DFT results

Within r²SCAN+rVV10, TiIrCu4 in F-43m is found to have a formation energy from the elements of -0.19 eV/atom. Within vdW-DF3-opt2, cuprous tetrachloroaluminate in I-4, tetragonal is found to have a formation energy from the elements of -1.33 eV/atom. Within rev-vdW-DF2, BaIrSnO6 in P312, trigonal (remark: not the ground state) is found to have a formation energy from the elements of -1.68 eV/atom. Within r2SCAN, Sc2TiN3 in I4/mmm, tetragonal is found to have a formation energy from the elements of -2.10 eV/atom. ordered FeSi0.25Ge0.75 in Im-3m, cubic was studied in PBEsol, where its formation energy from the elements equals -0.21 eV/atom. Within LDA, PbLaAgSeTe2 in Cmcm, orthorhombic (remark: doubtful: it includes the strain energy of another functional's geometry) is found to have a formation energy from the elements of -0.80 eV/atom. Y4BNS2 in P2/m was studied in PBEsol, where its formation energy from the elements equals -1.59 eV/atom. Within r2SCAN, Au2SiSe3 in Cmc21 is found to have a formation energy from the elements of -0.24 eV/atom. Within vdW-DF-C09, LaMoN2 in P4/mmm, tetragonal is found to have a formation energy from the elements of -1.49 eV/atom. MgLaY in I4mm was studied in r2SCAN, where its formation energy from the elements equals -0.05 eV/atom. Within PET-OMAD-S (machine-learned potential), LiScCu4 in F-43m is found to have a formation energy from the elements of -0.17 eV/atom. PtPdPb in C2/m, monoclinic was studied in PET-OMat-S (machine-learned potential), where its formation energy from the elements equals -0.13 eV/atom. SrCuSn2Si in I4mm, tetragonal was studied in HSE06, where its formation energy from the elements equals -0.26 eV/atom. MgLaSn2 in P4/mmm, tetragonal was studied in optPBE-vdW, where its formation energy from the elements equals -0.55 eV/atom. Within HSE06, ZrAgGa2 in P4/mmm, tetragonal is found to have a formation energy from the elements of -0.43 eV/atom. Au2AgSn in P4/mmm, tetragonal was studied in PBEsol, where its formation energy from the elements equals -0.10 eV/atom. Within PBEsol, Ga2BiPO8 in Cmmm, orthorhombic is found to have a formation energy from the elements of -1.55 eV/atom. CuNi4Al5 in P4/mmm, tetragonal was studied in PET-OMat-S (machine-learned potential), where its formation energy from the elements equals -0.57 eV/atom. Within MS-PBEl, SrCu2 in Fd-3m, cubic is found to have a formation energy from the elements of 0.13 eV/atom. Ti4WV3C4 in R3m, rhombohedral was studied in r²SCAN+SOC, where its formation energy from the elements equals -0.56 eV/atom. Cs2Ni2CoS4 in Fmmm, orthorhombic was studied in N12, where its formation energy from the elements equals -0.68 eV/atom. Within r2SCAN, Al2AsSb in P4/nmm is found to have a formation energy from the elements of 0.07 eV/atom. MgAs3P in Pc was studied in BEEF-vdW, where its formation energy from the elements equals -0.23 eV/atom. HfZrIn in P4/nmm, tetragonal was studied in r²SCAN+SOC, where its formation energy from the elements equals -0.20 eV/atom.